Computed values

CoNiCu in I4mm, +2% biaxial strain in the (100) plane, other dimensions held; GGA-PBEsol; mean nearest-neighbour distance 2.444 Å; min. Co–1NN distance 2.434 Å; d_max from Co to its first coordination shell 2.563 Å
Ba2RuTaO6 in P4/mmm; GGA-PBE (remark: doubtful: it includes the strain energy of another functional's geometry); formation energy -2.41 eV per atom
In2GaAlS6 in P-6m2; RPBE+D3; average electron effective mass 0.09 mₑ
CuCo4AlSe8 in F-43m; HSE; calculated electronic band gap 1.12 eV